Simulation summary

| crystal | case | method | remark | result |
|---|---|---|---|---|
| the reaction Si2* → 2 Si* on Mo(110) | - | rev-vdW-DF2 | the saddle is mainly another motion than the bond's breaking | silicon–silicon distance in the transition structure (bond being broken) 2.48 Å; imaginary frequency of the transition state (magnitude, rigid slab) 96 cm-1; Bader charge on the adsorbate in the transition state (net) -0.46 e; ΔZPE‡ (forward) -0.02 eV |
| interstitial O atom in the vicinity of the a-HfO2/a-In3GaZn2O8 interface | 0.4 Å into the amorphous In3GaZn2O8 from interface 1, bonded to 1 Hf + 1 O + 2 Zn at charge 0, bonded to 2 In + 2 Zn at charge -2, Fermi level at the VBM of amorphous In3GaZn2O8, against O2 molecules | HISS | one site in one model; not converged with the cell's size; not checked against measurements | E_f (q = -1) 3.49 eV; E_f (q = -2) 4.97 eV |